First-principles data

DFT-r2SCAN predicts that the (110) surface of NiIr2 [Immm] (ending in NiIr2 over NiIr2) has a surface energy per unit area of 2.32 J m⁻².
DFT-r2SCAN gives a (10-1)-oriented surface of Ba5LaO6 [C2/m, monoclinic] (O termination above Ba5LaO4) a surface energy per unit area of 0.41 J m⁻².